DFT results

Q: What does PBE give for HfTiSi2(010) surface [P2_1/m] (film thickness 7.4 Å)?
A: The vacuum work function is 3.85 eV.

Task: estimate the LDA result for a 2D sheet of 1T-titanium diselenide (5 layers thick).
Answer: vacuum work function 5.61 eV

Task: estimate the LDA result for As3P(10-11) surface [R-3m] (film thickness 21.7 Å).
Answer: vacuum work function 4.65 eV

Q: What does PBEsol give for Ti2NbN3(100) surface [C2/m] (film thickness 6.5 Å)?
A: The vacuum work function is 2.93 eV.

Q: What does r²SCAN give for Li2Sn5(100) surface [P4/mbm] (film thickness 10.2 Å)?
A: The vacuum work function is 3.86 eV.

Task: estimate the PBE result for t-tellurium(10-11) surface (film thickness 15.8 Å) (remark: doubtful: the cells may differ in a second way, such as a distortion that only some of them made, so their differences needn't come from the stated change).
Answer: vacuum work function 4.56 eV
As measured, Te (P3121) has a work function of 5 eV (photoelectric).

Task: estimate the PBEsol result for B2 ScRu(110) surface [Pm-3m] (film thickness 4.5 Å).
Answer: vacuum work function 3.62 eV

Q: What does PBE give for TaAsP(100) surface [C2/m] (film thickness 4.0 Å)?
A: The vacuum work function is 5.14 eV.